Within MACE-MPA-0 (machine-learned potential), LaNbAl4 (space group F-43m) is found to have a longitudinal speed of sound in a polycrystal of 5.980 km/s, a transverse speed of sound in a polycrystal of 3.393 km/s and an elastic Debye temperature of 422.8 K. Cu2AlGaSe2Te2 (space group C2) was studied in DFT-HSE06, where its volume equals 25 Å³ per atom. Within DFT (LDA), HfMoSe4 (space group C2/m) is found to have a net magnetic moment of 0.0 μB per atom. MgHf2In (space group C2/m) was studied in DFT-r2SCAN, where its density of states within about 0.4 eV of the Fermi level equals 0.767 states/eV per atom and its highest zone-centre vibration of the computed cell equals 271.8 cm⁻¹.